Relaxed structures from a DFT study of these cases, among others:
- the reaction Ga(OCH3)* + F* + CH3OH(g) → Ga(OCH3)2* + HF(g) at a top Ga atom (originally bonded to 6 F) on GaF3(01-12) at its sixfold site
- the reaction Ga(OCH3)2* + F* → Ga vacancy + GaF(OCH3)2(g) at a top Ga atom (originally bonded to 6 F) on GaF3(01-12) at its sixfold site
- the reaction Ga* + 3 F* → Ga vacancy + GaF3(g) at a top Ga atom (originally bonded to 6 F) on GaF3(01-12) at its sixfold site
- the reaction Ga* + 3 F* + 2 CH3OH(g) → Ga vacancy + GaF(OCH3)2(g) + 2 HF(g) at a top Ga atom (originally bonded to 6 F) on GaF3(01-12) at its sixfold site
- the vacancy left by removing a top Ga atom (originally bonded to 6 F) and 3 F on GaF3(01-12) at its sixfold site
- the etch reaction GaF3(s) + 2 CH3OH(g) → GaF(OCH3)2(g) + 2 HF(g) of bulk GaF3 (R-3c)
- gaseous GaF(OCH3)2
- the reaction Ga(OCH3)* + F* + Si(CH3)3(OCH3)(g) → Ga(OCH3)2* + SiF(CH3)3(g) at a top Ga atom (originally bonded to 6 F) on GaF3(01-12) at its sixfold site

They can include metastable forms and reference structures, such as a clean host or a free molecule. Learned potentials proposed many of the starting structures, and made any amorphous part.

A slab (C2F142Ga48H6O2), relaxed in r2SCAN+rVV10 with the first 56 atoms held:
200
Lattice="14.2072 0 0 0.9766 14.1736 0 0 0 30" pbc="T T F"
F 6.819 0.623 6
F 13.922 0.623 6
F 3.511 4.167 6.001
F 10.614 4.166 6
F 7.306 7.71 6
F 14.411 7.71 6
F 3.999 11.253 6
F 11.103 11.253 6
F 2.131 0.551 7.268
F 9.235 0.551 7.268
F 4.355 1.89 7.332
F 11.459 1.89 7.331
F 5.927 4.095 7.269
F 13.031 4.095 7.268
F 1.047 5.433 7.332
F 8.151 5.433 7.331
F 2.62 7.638 7.269
F 9.723 7.638 7.268
F 4.843 8.977 7.332
F 11.947 8.977 7.331
F 6.415 11.182 7.269
F 13.519 11.181 7.269
F 1.536 12.52 7.332
F 8.639 12.52 7.331
Ga 0.254 0.226 7.605
Ga 7.357 0.226 7.605
Ga 4.05 3.77 7.606
Ga 11.153 3.77 7.605
Ga 0.742 7.313 7.606
Ga 7.846 7.313 7.605
Ga 4.538 10.857 7.606
Ga 11.642 10.857 7.605
Ga 3.792 0.278 8.02
Ga 10.896 0.278 8.02
Ga 0.484 3.821 8.02
Ga 7.588 3.821 8.02
Ga 4.28 7.365 8.02
Ga 11.384 7.365 8.02
Ga 0.973 10.908 8.02
Ga 8.076 10.908 8.02
F 7.137 2.047 8.249
F 14.241 2.047 8.249
F 2.252 3.317 8.225
F 9.355 3.317 8.225
F 3.829 5.591 8.25
F 10.933 5.591 8.249
F 6.048 6.86 8.226
F 13.151 6.86 8.225
F 7.626 9.134 8.249
F 14.729 9.134 8.25
F 2.74 10.403 8.226
F 9.844 10.403 8.225
F 4.318 12.678 8.249
F 11.421 12.678 8.249
F 6.536 13.947 8.225
F 13.639 13.947 8.225
F 11.676 3.448 9.464
F 4.564 3.451 9.47
F 1.268 6.991 9.468
F 8.366 6.995 9.469
F 5.058 10.532 9.469
F 12.167 10.534 9.464
F 1.751 14.074 9.465
F 8.858 14.073 9.46
F 3.417 0.877 9.711
F 10.523 0.88 9.709
F 7.214 4.429 9.705
F 14.313 4.429 9.705
F 3.93 7.94 9.729
F 11.016 7.967 9.711
F 7.703 11.508 9.709
F 14.812 11.506 9.712
F 9.567 4.434 10.848
F 10.059 11.519 10.848
F 5.766 0.885 10.85
F 12.872 0.886 10.861
F 1.007 2.24 10.862
F 8.122 2.24 10.851
F 2.461 4.429 10.865
F 4.822 5.78 10.899
F 11.914 5.79 10.876
F 6.259 7.963 10.886
F 13.367 7.973 10.869
F 1.51 9.325 10.875
F 8.606 9.327 10.881
F 2.955 11.505 10.865
F 5.296 12.869 10.883
F 12.405 12.876 10.872
Ga 0.47 0.465 11.216
Ga 7.572 0.469 11.208
Ga 4.265 4.007 11.229
Ga 11.365 4.014 11.215
Ga 8.066 7.55 11.226
Ga 0.968 7.551 11.222
Ga 4.758 11.086 11.225
Ga 11.86 11.1 11.215
Ga 4.027 0.471 11.48
Ga 11.128 0.475 11.478
Ga 0.712 4.015 11.465
Ga 7.823 4.01 11.467
Ga 4.53 7.542 11.529
Ga 11.622 7.563 11.482
Ga 1.211 11.098 11.482
Ga 8.316 11.106 11.474
F 2.217 0.053 11.828
F 9.32 0.055 11.825
F 3.728 2.299 11.845
F 10.833 2.304 11.836
F 6.018 3.574 11.808
F 13.109 3.599 11.822
F 0.427 5.844 11.834
F 7.537 5.836 11.838
F 2.715 7.135 11.849
F 9.814 7.143 11.831
F 11.328 9.391 11.84
F 6.508 10.679 11.825
F 13.608 10.681 11.825
F 0.917 12.928 11.838
F 8.015 12.937 11.828
F 4.235 9.372 11.86
F 0.103 1.096 12.986
F 7.203 1.114 12.973
F 3.901 4.651 12.997
F 11.004 4.653 12.989
F 0.607 8.187 12.992
F 7.678 8.178 12.998
F 4.391 11.722 12.991
F 11.499 11.739 12.984
F 11.664 0.136 13.234
F 4.571 0.154 13.238
F 8.394 3.646 13.203
F 1.213 3.651 13.215
F 12.153 7.222 13.241
F 1.75 10.755 13.235
F 8.875 10.787 13.217
F 5.075 7.173 13.303
F 6.295 4.589 14.326
F 8.656 5.965 14.446
F 13.87 11.643 14.449
F 6.768 11.656 14.432
F 9.15 13.091 14.443
F 2.476 1.009 14.463
F 9.581 1.034 14.458
F 11.939 2.444 14.469
F 4.883 2.465 14.527
F 13.363 4.556 14.512
F 1.523 5.955 14.455
F 2.992 8.04 14.518
F 10.05 8.083 14.472
F 5.34 9.505 14.508
F 12.436 9.525 14.486
F 2.032 13.059 14.479
Ga 0.673 0.681 14.675
Ga 7.776 0.709 14.662
Ga 11.549 4.237 14.684
Ga 4.483 4.276 14.696
Ga 1.183 7.763 14.676
Ga 8.235 7.785 14.693
Ga 4.97 11.298 14.678
Ga 12.07 11.331 14.675
Ga 8.048 4.233 15.038
Ga 4.284 0.684 15.098
Ga 11.381 0.68 15.095
Ga 0.967 4.189 15.075
Ga 11.863 7.763 15.096
Ga 1.466 11.293 15.097
Ga 8.574 11.346 15.078
Ga 4.829 7.674 15.205
F 2.791 3.691 15.263
F 6.141 0.246 15.369
F 13.232 0.233 15.365
F 0.49 2.35 15.439
F 7.61 2.382 15.407
F 9.903 3.801 15.383
F 11.41 5.911 15.446
F 13.73 7.334 15.369
F 1.019 9.443 15.429
F 8.168 9.526 15.398
F 3.315 10.882 15.378
F 10.431 10.905 15.379
F 4.82 12.991 15.419
F 11.915 13.007 15.434
O 4.345 5.829 15.701
O 6.706 7.388 15.653
F 3.926 1.222 16.715
F 11.038 1.253 16.703
F 7.617 4.726 16.663
F 0.735 4.759 16.712
F 11.5 8.312 16.709
F 4.359 8.446 16.726
F 1.09 11.852 16.703
F 8.216 11.927 16.684
C 4.028 5.576 17.117
C 6.996 7.507 17.088
H 3.07 5.065 17.183
H 8.03 7.203 17.261
H 6.831 8.531 17.413
H 4.823 4.969 17.552
H 3.969 6.536 17.619
H 6.354 6.819 17.627

A slab (C2F142Ga48H6O2), relaxed in r2SCAN+rVV10 with the first 56 atoms held:
200
Lattice="14.2072 0 0 0.9766 14.1736 0 0 0 30" pbc="T T F"
F 6.819 0.623 6
F 13.922 0.623 6
F 3.511 4.167 6.001
F 10.614 4.166 6
F 7.306 7.71 6
F 14.411 7.71 6
F 3.999 11.253 6
F 11.103 11.253 6
F 2.131 0.551 7.268
F 9.235 0.551 7.268
F 4.355 1.89 7.332
F 11.459 1.89 7.331
F 5.927 4.095 7.269
F 13.031 4.095 7.268
F 1.047 5.433 7.332
F 8.151 5.433 7.331
F 2.62 7.638 7.269
F 9.723 7.638 7.268
F 4.843 8.977 7.332
F 11.947 8.977 7.331
F 6.415 11.182 7.269
F 13.519 11.181 7.269
F 1.536 12.52 7.332
F 8.639 12.52 7.331
Ga 0.254 0.226 7.605
Ga 7.357 0.226 7.605
Ga 4.05 3.77 7.606
Ga 11.153 3.77 7.605
Ga 0.742 7.313 7.606
Ga 7.846 7.313 7.605
Ga 4.538 10.857 7.606
Ga 11.642 10.857 7.605
Ga 3.792 0.278 8.02
Ga 10.896 0.278 8.02
Ga 0.484 3.821 8.02
Ga 7.588 3.821 8.02
Ga 4.28 7.365 8.02
Ga 11.384 7.365 8.02
Ga 0.973 10.908 8.02
Ga 8.076 10.908 8.02
F 7.137 2.047 8.249
F 14.241 2.047 8.249
F 2.252 3.317 8.225
F 9.355 3.317 8.225
F 3.829 5.591 8.25
F 10.933 5.591 8.249
F 6.048 6.86 8.226
F 13.151 6.86 8.225
F 7.626 9.134 8.249
F 14.729 9.134 8.25
F 2.74 10.403 8.226
F 9.844 10.403 8.225
F 4.318 12.678 8.249
F 11.421 12.678 8.249
F 6.536 13.947 8.225
F 13.639 13.947 8.225
F 11.676 3.448 9.463
F 4.564 3.452 9.471
F 1.268 6.991 9.467
F 8.366 6.995 9.469
F 5.058 10.532 9.469
F 12.167 10.534 9.464
F 1.751 14.075 9.465
F 8.858 14.073 9.46
F 3.417 0.876 9.711
F 10.523 0.88 9.709
F 7.213 4.429 9.705
F 14.314 4.429 9.705
F 3.93 7.939 9.73
F 11.016 7.967 9.711
F 7.703 11.508 9.709
F 14.812 11.506 9.712
F 9.567 4.433 10.846
F 10.058 11.518 10.849
F 5.766 0.885 10.85
F 12.873 0.886 10.861
F 1.008 2.241 10.862
F 8.122 2.24 10.85
F 2.461 4.429 10.866
F 4.821 5.78 10.901
F 11.914 5.789 10.875
F 6.259 7.963 10.887
F 13.368 7.973 10.868
F 1.51 9.326 10.874
F 8.606 9.326 10.882
F 2.955 11.506 10.864
F 5.296 12.87 10.883
F 12.405 12.875 10.872
Ga 0.47 0.465 11.216
Ga 7.572 0.469 11.208
Ga 4.265 4.007 11.232
Ga 11.364 4.013 11.214
Ga 8.066 7.55 11.227
Ga 0.968 7.551 11.221
Ga 4.758 11.087 11.225
Ga 11.86 11.099 11.215
Ga 4.027 0.472 11.48
Ga 11.128 0.475 11.478
Ga 0.712 4.015 11.466
Ga 7.822 4.01 11.466
Ga 4.529 7.543 11.529
Ga 11.622 7.562 11.481
Ga 1.211 11.099 11.481
Ga 8.316 11.106 11.475
F 2.218 0.053 11.828
F 9.319 0.055 11.824
F 3.728 2.299 11.846
F 10.833 2.304 11.835
F 6.018 3.573 11.808
F 13.11 3.599 11.821
F 0.427 5.844 11.835
F 7.537 5.836 11.838
F 2.715 7.136 11.85
F 9.814 7.142 11.831
F 11.328 9.39 11.84
F 6.508 10.679 11.825
F 13.608 10.681 11.825
F 0.917 12.928 11.838
F 8.014 12.936 11.828
F 4.234 9.373 11.859
F 0.103 1.096 12.986
F 7.204 1.113 12.972
F 3.899 4.649 13
F 11.002 4.652 12.986
F 0.607 8.188 12.991
F 7.679 8.178 12.999
F 4.391 11.723 12.991
F 11.499 11.738 12.984
F 11.664 0.134 13.233
F 4.571 0.157 13.239
F 8.393 3.647 13.203
F 1.216 3.652 13.216
F 12.154 7.222 13.24
F 1.751 10.756 13.235
F 8.873 10.784 13.218
F 5.073 7.173 13.303
F 6.293 4.591 14.327
F 13.871 11.645 14.447
F 6.769 11.654 14.437
F 9.149 13.088 14.438
F 2.476 1.013 14.464
F 9.582 1.031 14.46
F 11.939 2.442 14.466
F 4.877 2.47 14.536
F 13.36 4.554 14.497
F 1.526 5.956 14.464
F 8.659 5.965 14.45
F 2.991 8.043 14.522
F 10.051 8.086 14.47
F 5.34 9.505 14.501
F 12.437 9.525 14.487
F 2.035 13.06 14.478
Ga 0.674 0.681 14.675
Ga 7.776 0.706 14.661
Ga 11.548 4.236 14.681
Ga 4.481 4.281 14.703
Ga 1.183 7.766 14.676
Ga 8.238 7.786 14.693
Ga 4.97 11.298 14.677
Ga 12.072 11.331 14.675
Ga 8.047 4.232 15.036
Ga 4.283 0.684 15.099
Ga 11.382 0.679 15.095
Ga 0.961 4.189 15.075
Ga 11.864 7.762 15.095
Ga 1.466 11.295 15.096
Ga 8.575 11.345 15.08
Ga 4.832 7.679 15.204
F 2.787 3.703 15.278
F 6.14 0.245 15.368
F 13.233 0.232 15.363
F 0.49 2.349 15.439
F 7.609 2.379 15.403
F 9.903 3.799 15.38
F 11.41 5.91 15.443
F 13.73 7.335 15.368
F 1.017 9.445 15.428
F 8.17 9.525 15.406
F 3.315 10.881 15.377
F 10.432 10.904 15.379
F 4.818 12.991 15.417
F 11.916 13.006 15.436
O 6.707 7.386 15.647
O 4.354 5.835 15.707
F 3.924 1.217 16.718
F 11.042 1.253 16.703
F 7.62 4.715 16.665
F 0.697 4.762 16.706
F 11.504 8.308 16.71
F 4.368 8.456 16.724
F 1.091 11.854 16.702
F 8.222 11.936 16.683
H 2.886 5.308 17.119
C 3.931 5.607 17.099
C 6.993 7.475 17.085
H 8.025 7.161 17.255
H 6.833 8.493 17.429
H 4.56 4.827 17.532
H 4.062 6.537 17.642
H 6.347 6.778 17.607

A slab (C2F142Ga48H6O2), relaxed in r2SCAN+rVV10 with the first 56 atoms held:
200
Lattice="14.2072 0 0 0.9766 14.1736 0 0 0 30" pbc="T T F"
F 6.819 0.623 6
F 13.922 0.623 6
F 3.511 4.167 6.001
F 10.614 4.166 6
F 7.306 7.71 6
F 14.411 7.71 6
F 3.999 11.253 6
F 11.103 11.253 6
F 2.131 0.551 7.268
F 9.235 0.551 7.268
F 4.355 1.89 7.332
F 11.459 1.89 7.331
F 5.927 4.095 7.269
F 13.031 4.095 7.268
F 1.047 5.433 7.332
F 8.151 5.433 7.331
F 2.62 7.638 7.269
F 9.723 7.638 7.268
F 4.843 8.977 7.332
F 11.947 8.977 7.331
F 6.415 11.182 7.269
F 13.519 11.181 7.269
F 1.536 12.52 7.332
F 8.639 12.52 7.331
Ga 0.254 0.226 7.605
Ga 7.357 0.226 7.605
Ga 4.05 3.77 7.606
Ga 11.153 3.77 7.605
Ga 0.742 7.313 7.606
Ga 7.846 7.313 7.605
Ga 4.538 10.857 7.606
Ga 11.642 10.857 7.605
Ga 3.792 0.278 8.02
Ga 10.896 0.278 8.02
Ga 0.484 3.821 8.02
Ga 7.588 3.821 8.02
Ga 4.28 7.365 8.02
Ga 11.384 7.365 8.02
Ga 0.973 10.908 8.02
Ga 8.076 10.908 8.02
F 7.137 2.047 8.249
F 14.241 2.047 8.249
F 2.252 3.317 8.225
F 9.355 3.317 8.225
F 3.829 5.591 8.25
F 10.933 5.591 8.249
F 6.048 6.86 8.226
F 13.151 6.86 8.225
F 7.626 9.134 8.249
F 14.729 9.134 8.25
F 2.74 10.403 8.226
F 9.844 10.403 8.225
F 4.318 12.678 8.249
F 11.421 12.678 8.249
F 6.536 13.947 8.225
F 13.639 13.947 8.225
F 4.568 3.45 9.467
F 11.677 3.446 9.463
F 1.266 6.992 9.466
F 8.366 6.992 9.468
F 5.06 10.533 9.466
F 12.164 10.534 9.466
F 1.752 14.076 9.465
F 8.857 14.073 9.463
F 3.419 0.878 9.711
F 10.524 0.878 9.711
F 7.217 4.427 9.707
F 14.316 4.426 9.707
F 3.927 7.944 9.726
F 11.013 7.965 9.711
F 7.706 11.508 9.711
F 14.806 11.509 9.71
F 9.569 4.431 10.847
F 5.77 0.882 10.855
F 12.873 0.885 10.862
F 1.011 2.241 10.865
F 8.123 2.237 10.859
F 2.462 4.43 10.863
F 4.819 5.783 10.894
F 11.916 5.788 10.873
F 6.258 7.964 10.891
F 13.365 7.976 10.86
F 1.505 9.329 10.872
F 8.607 9.326 10.877
F 2.951 11.512 10.857
F 10.056 11.515 10.859
F 5.299 12.872 10.877
F 12.403 12.872 10.876
Ga 0.471 0.467 11.218
Ga 7.574 0.465 11.213
Ga 4.268 4.009 11.225
Ga 11.368 4.011 11.214
Ga 8.066 7.549 11.222
Ga 0.962 7.554 11.219
Ga 4.755 11.092 11.22
Ga 11.859 11.097 11.218
Ga 4.028 0.473 11.479
Ga 11.131 0.473 11.48
Ga 0.716 4.016 11.471
Ga 7.827 4.009 11.471
Ga 4.521 7.548 11.523
Ga 11.624 7.56 11.48
Ga 1.209 11.102 11.478
Ga 8.313 11.1 11.48
F 2.219 0.054 11.829
F 9.322 0.05 11.826
F 3.733 2.301 11.842
F 10.835 2.301 11.838
F 6.02 3.577 11.809
F 13.113 3.596 11.822
F 0.421 5.846 11.832
F 7.54 5.836 11.842
F 2.705 7.139 11.843
F 9.816 7.139 11.83
F 4.224 9.381 11.848
F 11.328 9.387 11.841
F 6.505 10.679 11.824
F 13.607 10.682 11.826
F 0.916 12.931 11.837
F 8.02 12.93 11.84
F 0.102 1.1 12.989
F 7.208 1.105 12.981
F 3.902 4.649 12.992
F 11.008 4.651 12.986
F 0.595 8.193 12.988
F 7.699 8.185 12.993
F 4.389 11.735 12.981
F 11.491 11.731 12.99
F 11.668 0.13 13.236
F 4.57 0.154 13.238
F 1.227 3.657 13.221
F 8.409 3.653 13.208
F 12.168 7.221 13.237
F 1.747 10.761 13.231
F 8.863 10.763 13.232
F 5.025 7.184 13.295
F 6.317 4.558 14.331
F 9.581 1.021 14.444
F 1.527 5.969 14.439
F 10.086 8.116 14.449
F 6.774 11.648 14.433
F 13.864 11.656 14.445
F 2.475 1.014 14.472
F 11.945 2.438 14.469
F 4.873 2.461 14.528
F 13.37 4.555 14.488
F 8.68 5.981 14.461
F 2.964 8.072 14.525
F 5.357 9.512 14.458
F 12.449 9.527 14.494
F 2.025 13.07 14.479
F 9.145 13.072 14.483
Ga 0.67 0.693 14.68
Ga 7.779 0.698 14.671
Ga 11.563 4.234 14.678
Ga 4.49 4.275 14.686
Ga 1.163 7.77 14.676
Ga 8.288 7.781 14.674
Ga 4.969 11.294 14.663
Ga 12.065 11.327 14.68
Ga 8.065 4.224 15.049
Ga 4.282 0.678 15.099
Ga 11.378 0.677 15.095
Ga 0.976 4.209 15.084
Ga 11.878 7.759 15.098
Ga 1.459 11.301 15.092
Ga 8.563 11.312 15.09
Ga 4.761 7.701 15.204
F 2.798 3.719 15.291
F 6.141 0.244 15.372
F 13.23 0.243 15.375
F 0.496 2.363 15.443
F 7.626 2.373 15.422
F 9.917 3.795 15.377
F 11.412 5.911 15.433
F 6.683 7.332 15.426
F 13.73 7.322 15.38
F 0.994 9.454 15.421
F 8.138 9.46 15.434
F 3.311 10.886 15.362
F 10.421 10.883 15.381
F 4.823 12.983 15.411
F 11.907 13.001 15.441
O 4.379 5.835 15.673
F 3.936 1.203 16.723
F 11.012 1.251 16.697
F 0.691 4.802 16.7
F 7.66 4.776 16.658
F 11.518 8.299 16.714
F 1.09 11.857 16.7
F 8.178 11.858 16.7
O 4.384 8.467 16.773
C 4.455 5.544 17.116
H 6.084 9.631 17.189
H 3.92 4.613 17.306
H 5.503 5.457 17.404
H 3.969 6.358 17.644
C 5.402 8.906 17.655
H 6.015 8.079 18.033
H 4.921 9.393 18.506

A slab (C2F142Ga48H6O2), relaxed in r2SCAN+rVV10 with the first 56 atoms held:
200
Lattice="14.2072 0 0 0.9766 14.1736 0 0 0 30" pbc="T T F"
F 6.819 0.623 6
F 13.922 0.623 6
F 3.511 4.167 6.001
F 10.614 4.166 6
F 7.306 7.71 6
F 14.411 7.71 6
F 3.999 11.253 6
F 11.103 11.253 6
F 2.131 0.551 7.268
F 9.235 0.551 7.268
F 4.355 1.89 7.332
F 11.459 1.89 7.331
F 5.927 4.095 7.269
F 13.031 4.095 7.268
F 1.047 5.433 7.332
F 8.151 5.433 7.331
F 2.62 7.638 7.269
F 9.723 7.638 7.268
F 4.843 8.977 7.332
F 11.947 8.977 7.331
F 6.415 11.182 7.269
F 13.519 11.181 7.269
F 1.536 12.52 7.332
F 8.639 12.52 7.331
Ga 0.254 0.226 7.605
Ga 7.357 0.226 7.605
Ga 4.05 3.77 7.606
Ga 11.153 3.77 7.605
Ga 0.742 7.313 7.606
Ga 7.846 7.313 7.605
Ga 4.538 10.857 7.606
Ga 11.642 10.857 7.605
Ga 3.792 0.278 8.02
Ga 10.896 0.278 8.02
Ga 0.484 3.821 8.02
Ga 7.588 3.821 8.02
Ga 4.28 7.365 8.02
Ga 11.384 7.365 8.02
Ga 0.973 10.908 8.02
Ga 8.076 10.908 8.02
F 7.137 2.047 8.249
F 14.241 2.047 8.249
F 2.252 3.317 8.225
F 9.355 3.317 8.225
F 3.829 5.591 8.25
F 10.933 5.591 8.249
F 6.048 6.86 8.226
F 13.151 6.86 8.225
F 7.626 9.134 8.249
F 14.729 9.134 8.25
F 2.74 10.403 8.226
F 9.844 10.403 8.225
F 4.318 12.678 8.249
F 11.421 12.678 8.249
F 6.536 13.947 8.225
F 13.639 13.947 8.225
F 4.586 3.424 9.45
F 11.672 3.452 9.469
F 1.224 7.02 9.491
F 8.372 6.998 9.477
F 5.067 10.537 9.46
F 12.157 10.538 9.469
F 1.75 14.075 9.463
F 8.854 14.073 9.464
F 3.415 0.869 9.713
F 10.518 0.88 9.71
F 7.225 4.42 9.712
F 14.309 4.42 9.705
F 3.933 7.982 9.701
F 11.029 7.955 9.722
F 7.701 11.504 9.712
F 14.807 11.5 9.713
F 2.471 4.402 10.828
F 4.853 5.761 10.836
F 5.762 0.873 10.863
F 12.865 0.894 10.855
F 1.013 2.236 10.855
F 8.12 2.236 10.867
F 9.573 4.431 10.871
F 11.916 5.794 10.9
F 6.276 7.96 10.86
F 13.365 7.983 10.942
F 1.513 9.324 10.924
F 8.604 9.325 10.9
F 2.952 11.508 10.861
F 10.045 11.518 10.856
F 5.288 12.861 10.89
F 12.394 12.878 10.882
Ga 0.461 0.469 11.213
Ga 7.57 0.464 11.213
Ga 4.275 4.001 11.188
Ga 11.378 4.015 11.225
Ga 8.068 7.546 11.243
Ga 4.751 11.082 11.213
Ga 11.849 11.1 11.223
Ga 0.969 7.546 11.294
Ga 4.017 0.463 11.481
Ga 11.126 0.479 11.481
Ga 0.725 4.01 11.462
Ga 7.83 4.008 11.48
Ga 4.528 7.529 11.462
Ga 11.62 7.568 11.509
Ga 1.2 11.103 11.482
Ga 8.307 11.102 11.481
F 2.741 7.022 11.713
F 2.207 0.055 11.834
F 9.317 0.055 11.829
F 3.74 2.293 11.833
F 10.833 2.306 11.845
F 6.02 3.579 11.818
F 13.12 3.582 11.825
F 0.413 5.815 11.84
F 7.538 5.832 11.848
F 4.273 9.364 11.821
F 11.307 9.397 11.848
F 6.5 10.685 11.831
F 13.593 10.69 11.83
F 0.899 12.942 11.822
F 8.015 12.931 11.842
F 9.811 7.148 11.859
F 0.092 1.127 12.98
F 7.194 1.103 12.983
F 3.911 4.643 12.953
F 11.018 4.657 13.002
F 7.684 8.182 13.03
F 4.363 11.679 13.008
F 11.45 11.745 12.987
F 0.685 8.105 13.07
F 4.534 0.078 13.237
F 11.668 0.147 13.24
F 1.282 3.65 13.206
F 8.381 3.641 13.23
F 5.151 7.158 13.2
F 1.739 10.849 13.236
F 8.828 10.769 13.245
F 12.097 7.237 13.295
F 3.088 8.303 13.861
F 9.574 1.027 14.426
F 4.892 2.37 14.368
F 6.288 4.485 14.436
F 13.421 4.581 14.44
F 1.685 5.972 14.386
F 6.694 11.615 14.432
F 13.801 11.707 14.408
F 2.475 1.031 14.478
F 11.962 2.462 14.489
F 8.506 5.965 14.471
F 12.384 9.547 14.488
F 1.995 13.13 14.489
F 9.125 13.064 14.472
Ga 4.489 4.145 14.611
Ga 7.776 0.689 14.665
Ga 0.655 0.757 14.679
Ga 11.613 4.262 14.683
F 9.974 7.987 14.744
Ga 12.012 11.342 14.681
Ga 4.889 11.36 14.719
Ga 1.467 7.82 14.807
Ga 8.113 7.764 14.762
F 5.192 9.542 14.89
Ga 1.029 4.281 15.036
Ga 4.536 7.69 14.975
Ga 4.282 0.675 15.085
Ga 11.367 0.692 15.093
Ga 8.084 4.192 15.086
Ga 8.515 11.315 15.089
Ga 1.376 11.378 15.086
Ga 11.978 7.756 15.153
F 2.856 3.702 15.322
F 13.883 7.373 15.345
F 0.992 9.551 15.349
F 6.136 0.226 15.361
F 13.222 0.299 15.391
F 0.521 2.429 15.431
F 9.945 3.835 15.368
F 4.348 5.786 15.418
F 10.372 10.902 15.401
F 3.235 11 15.444
F 11.873 13.021 15.445
F 7.639 2.347 15.456
F 11.521 5.899 15.513
F 8.043 9.497 15.454
F 4.802 13.029 15.495
O 6.406 7.407 15.583
O 2.957 7.812 16.114
F 3.999 1.333 16.676
F 10.977 1.265 16.691
F 7.711 4.737 16.709
F 0.764 4.859 16.664
F 0.978 11.931 16.694
F 8.12 11.893 16.688
F 11.723 8.328 16.776
C 6.498 7.443 17.038
H 5.737 6.781 17.449
H 7.465 7.053 17.354
H 6.367 8.467 17.395
H 3.021 6.273 17.533
C 2.781 7.333 17.463
H 1.736 7.471 17.741
H 3.406 7.922 18.136
